DFT results

Q: What does TASK give for chalcopyrite CdSiSb2?
A: The electron effective mass m* is 0.07 m_0.

Q: What does PBEsol give for MgZr2Rh (No. 99)?
A: The density of electronic states g(E) within roughly 0.2 eV on either side of the Fermi level is 0.475 states/eV per atom, the average electron speed at the Fermi level is 3.923 10⁵ m/s, the Hill-averaged shear modulus G_H is 53.71 GPa, the VRH-averaged elastic modulus E is 136.5 GPa, the elastic stiffness constant C11 is 176.5 GPa and the elastic stiffness constant C12 is 72.08 GPa.

Q: What does PET-MAD-S 1.6 (machine-learned potential) give for L12 TaRh3?
A: The E_f is -0.65 eV per atom.

Q: What does r2SCAN give for Cr substituting for V in paramontroseite VO2 (Pnma) (1 in 8)?
A: The density of electronic states g(E) within roughly 0.4 eV on either side of the Fermi level is 0.339 states/eV per atom, the spin polarization P close to the Fermi level is 98.78 %, the net magnetic moment of the simulation cell (spin only) is 9 μB and the highest spin moment of any atom is 2.439 μB.

Q: What does r2SCAN give for Sb substituting for Pb (6-fold site) in Pd3Pb2Se2 (R-3m) (1 in 8)?
A: The energy of substitution is 0.60 eV.

Q: What does LDA give for Ba3Cd4Au4 (Immm)?
A: The density of electronic states g(E) within roughly 0.4 eV on either side of the Fermi level is 0.489 states/eV per atom.

Q: What does r2SCAN give for La4PSbAs2 (Cmmm)?
A: The E_f is -1.75 eV per atom.

Q: What does PBEsol give for the (010) surface of VGaO3 (Cmcm) (6.0 Å film) (remark: not the ground state)?
A: The surface energy is 0.66 J m-2.

Q: What does HSE06 give for ordered Mg0.2Cd0.4Hg0.4Se (100) (No. 119) (slab thickness = 8.6 Å)?
A: The theoretical E_g^dir is 1.759 eV.

Task: estimate the PBEsol result for ordered Cd0.75Hg0.25S0.5Se0.5 (11-20) (No. 160) (slab thickness = 10.5 Å).
Answer: electron affinity χ 4.63 eV

Q: What does r²SCAN+rVV10 give for Pb substituting for Se (site 2 of 2) in GaSe (P-6m2) (1 in 16) (remark: doubtful)?
A: The energy of substitution is 2.93 eV.

Task: estimate the r²SCAN+SOC result for Ir2PdSi2 (100) (No. 127) (slab thickness = 7.0 Å).
Answer: E_vac − E_F 5.04 eV

Task: estimate the vdW-DF2 result for ordered Sn0.5Ge0.25Si0.25 (010) (No. 11) (4.3-Å-thick slab passivated with hydrogen).
Answer: electron affinity χ 3.67 eV

Q: What does r²SCAN+rVV10 give for a sheet of CdCl2-type CoCl2 (R-3m) (1 layer)?
A: The highest spin moment of any atom is 2.626 μB.

Q: What does r²SCAN+rVV10 give for Pt substituting for Pd in PdAuIn2 (P4/mmm) (1 in 8)?
A: The energy of substitution is 0.19 eV.

Task: estimate the r2SCAN result for ordered Hg0.6Zn0.4Te (010) (No. 44) (slab thickness = 11.2 Å).
Answer: surface energy 0.17 J m-2

Task: estimate the PET-MAD-S 1.6 (machine-learned potential) result for Cu3AgSb4S8 (No. 6).
Answer: E_f -0.32 eV per atom

Q: What does OFR2 give for MoNiB2 (No. 11)?
A: The theoretical bandgap is 0.00 eV.

Q: What does HSE06 give for the (001) surface of MnGaGe (I4/mmm) (5.7 Å film) (remark: doubtful: it includes the strain energy of another functional's geometry)?
A: The surface energy is 0.71 J m-2.

Q: What does TM give for TaPt2 (No. 71)?
A: The density of electronic states g(E) within roughly 0.4 eV on either side of the Fermi level is 0.520 states/eV per atom.

Task: estimate the PBEsol+DMFT result for a Se dopant on a Cu site (Se_Cu) in Ca2CuO3 (No. 71) (1/5 substitution) (remark: doubtful: the run may have ended in a false, metastable or unconverged electronic or spin state).
Answer: largest local d moment surviving at long times in the paramagnet 0.591 μB

Task: estimate the HSE06 result for FrSeO2F (010) (No. 11) (slab thickness = 16.5 Å).
Answer: theoretical E_g^dir 5.125 eV

Q: What does PBEsol give for SrSiAs2 (I-42d)?
A: The harmonic average of the effective mass of holes over crystal directions is 0.231 m_0, the Hill-averaged shear modulus G_H is 20.20 GPa, the VRH-averaged elastic modulus E is 53.29 GPa, the elastic stiffness constant C11 is 114.7 GPa and the elastic stiffness constant C12 is 47.96 GPa.

Task: estimate the LDA result for an Ag dopant on a Ni site (Ag_Ni) (site 1 of 4) in FeNi7 (No. 187) (3.57% Ag-doped) (remark: doubtful: differences from other cells or methods may come from unequal k-meshes, smearings or other settings).
Answer: density of electronic states g(E) within roughly 0.4 eV on either side of the Fermi level 1.492 states/eV per atom, spin polarization P close to the Fermi level -55.11 % and net magnetic moment of the simulation cell (spin only) 25.57 μB